DFT results

NbO$_8$Sc$_2$Ta [Pnc2, No. 30] was studied in r²SCAN, where its mean electron mass equals 1.57 m_e. YScGe2O7 [C2] was studied in HSE, where its mean electron mass equals 0.46 m_e. Within SCAN+rVV10, CsGeS$_3$ [P$\bar{1}$, No. 2] is found to have a mean electron mass of 0.77 m_e. C$_3$H$_7$NO$_2$ [P$\bar{1}$, No. 2] (at p = 2 GPa) was studied in DFT-LDA, where its mean electron mass equals 2.79 m_e.